{"formula": "Hf3ZrS8", "sg": "R-3m, rhombohedral", "case": "2D slab, layer count 2", "xc": "HSE06+D3", "cleavage energy Ecl [J/m²]": 0.24}